| crystal | functional | result |
|---|---|---|
| δ-Pd2Al3 (0001) surface | r²SCAN+rVV10 | work function φ 4.44 eV |
| siegenite (Ni2CoS4) | G0W0@r²SCAN | G0W0 electron lifetime at 2 eV 2.5 fs; G0W0 electron inelastic mean free path at 2 eV 0.5 nm; G0W0 electron inelastic mean free path at 5 eV 1.71 nm; G0W0 quasiparticle lifetime of holes 2 eV below the Fermi level 4.4 fs; hot-hole inelastic mean free path λh at 2 eV from one-shot GW 0.4 nm |